Computed values

Q: What does HISS give for Ta on Al's site in wurtzite AlN [P63mc] (net spin 1 μB at charge +1 and 2 μB at charge 0) (remark: such values missed their lab check)?
A: The Eem^vert (e⁻ capture, initial q = +1) is 1.28 eV, the vertical defect-to-conduction-band transition energy, initial charge 0 is 2.95 eV, the Eem^vert (h⁺ capture, initial q = 0) is 3.67 eV and the E_abs for hole photoemission to the valence band from q = +1 (vertical) is 5.34 eV.